Calculated properties

trigonal Zn2GeSe3 [P3m1, No. 156] | DFT-LDA | formation energy from the elements -0.39 eV/atom